Formula, Symmetry, Method, Surface energy γ [J m-2]
Cs2 Pd1 Te2 (1 0 0) surface, C2/m, DFT (r2SCAN), 0.31